formula  space group  method  plasma frequency [eV]  rms Fermi velocity [×10⁵ m/s]  resistivity times mean free path [×10⁻¹⁶ Ω m²]  lowest plasma frequency [eV]  highest plasma frequency [eV]  resistivity times mean free path along best axis [×10⁻¹⁶ Ω m²]
Pd₄Ca₃As₄  Pmmm  DFT (r2SCAN)  3.20  4.88  24.7  2.66  3.82  17.7
SnZn₂Rh₄Mg  P4/mmm  DFT (r2SCAN)  5.59  7.64  12.8  5.29  5.73  12.1